First-principles data

cubic dysprosium oxide, Na atom occupying a Dy lattice site, lattice site of multiplicity 8 and Wyckoff letter a, bonded to 6 O, bond lengths averaging 2.28 Å
functional: DD-RSH-CAM
distance from the Na atom to its nearest neighbour, O (charge -2): 2.42 Å
displacement of the Na atom from the lattice site (charge -2): 0.02 Å